Calculated properties

monoclinic Cu2Ga2STe3 (C2, No. 5) ((001) in-plane biaxial strain of -1%) was studied in N12, where its volume equals 24.3 Å³/atom.